{"formula": "bare Cu(111)", "case": "surface Cu atom (bonded to 9 Cu, and to N of the adsorbate; 0.3 Å above the adsorbate-free surface's top heavy atom; one of 2 alike) beside intact adsorbed Hf(NEtMe)4, coverage 0.67 per nm²", "xc": "RPBE ΔSCF on r²SCAN+rVV10 geometries", "remark": "its lab check passed, but had no case like this", "Cu 2p3/2 core-level binding energy relative to EF (calibrated against one experimental peak) [eV]": 932.57, "copper 2p3/2 core-electron binding energy shift (ΔCEBE) from the same level in the substrate [eV]": -0.24}